DFT results

We ran HSE06 ΔSCF on r²SCAN geometries on Al on Si's site next to F on O's site in α-quartz SiO2 (P3221) (charge 0, atom: O with 1 Si at 1.59 Å and 1 Al at 1.70 Å, 1.7 Å from the defect) (remark: such values missed their lab check) and found that its ΔE$_B$(O 1s) relative to the perfect crystal is -1.02 eV.